{"formula": "orthorhombic EuHfS3", "sg": "Pnma, No. 62", "xc": "r2SCAN", "band gap pressure coefficient [meV/GPa]": 1.8, "theoretical band gap volume deformation potential [eV]": -0.14, "theoretical direct-gap volume deformation potential a_V [eV]": -0.14, "d ln M/d ln V": 0.05, "incompressibility K [GPa]": 76.1}
{"formula": "monoclinic bismuth niobate", "sg": "C2/c, No. 15", "xc": "r2SCAN shifted to the HSE06 gap", "direct absorption onset at α = 1 μm⁻¹ [eV]": 3.99, "theoretical absorption onset relative to the band gap [eV]": 0.66, "direct absorption onset at α = 10 μm⁻¹ [eV]": 4.28, "absorption coefficient at 589 nm from direct transitions [per μm]": 0.00, "η_max of an ideal 0.5 μm thick solar cell (direct transitions only) [%]": 0.1}
{"formula": "monoclinic VPt8Ga2", "sg": "C2/m, No. 12", "xc": "r2SCAN", "volume [A^3/atom]": 14.9}
{"formula": "cubic Cs2RbRhF6", "sg": "Fm-3m, No. 225", "xc": "r2SCAN", "volume [A^3/atom]": 19.8}
{"formula": "trigonal Ba6PdPtIn", "sg": "P312, No. 149", "xc": "r2SCAN", "⟨V_Bader⟩(Ba) [Å3]": 42.6, "⟨V_Bader⟩(Pd) [Å3]": 48.8, "⟨V_Bader⟩(Pt) [Å3]": 49.6, "⟨V_Bader⟩(In) [Å3]": 84.1}
{"formula": "rhombohedral PdPt2Ag", "sg": "R-3m, No. 166", "xc": "r2SCAN", "average Bader charge of Pd [e]": 0.12, "average Bader charge of Pt [e]": -0.17, "average Bader charge of Ag [e]": 0.22}
{"formula": "Sn3Se3S", "sg": "Cmcm", "xc": "r2SCAN+rVV10", "formation energy from the elements [eV per atom]": -0.37}
{"formula": "orthorhombic La5CO4", "sg": "Immm, No. 71", "xc": "r2SCAN", "theoretical energy gap [eV]": 0.00}